Calculated properties

moissanite-6H (SiC) (P63mc configuration 2 prior to optimization) was studied in r2SCAN, where its energy per atom referenced to form 1 in space group P63mc equals -0.23 meV atom⁻¹.